First-principles data

amorphous InGaZnO4 (cooled at 3 K/ps), metal with a share of the trapped electrons at an O vacancy holding one H (charge -1; with two electrons trapped on metals) by DFT (r2SCAN) (remark: such values missed their lab check, which had only other elements; a learned potential made the glass; some sites may ionize in a larger cell; some sites include a lasting rearrangement of the glass; most sites are probably less stable than at charge +1) -> average magnitude of C_Q = e²qQ/h for ¹¹⁵In over 23 sites where the species is In 251 MHz, ¹¹⁵In nuclear quadrupole coupling constant C_Q (absolute value, minimum over 23 indium sites) 119 MHz, ¹¹⁵In nuclear quadrupole coupling constant C_Q (absolute value, maximum over 23 indium sites) 412 MHz, SD (1σ) of abs(C_Q) for ¹¹⁵In over 23 In sites 92 MHz, mean abs(C_Q) of ¹¹⁵In bonded to 3 O (6 sites) 330 MHz, mean abs(C_Q) of ¹¹⁵In bonded to 4 O (6 sites) 236 MHz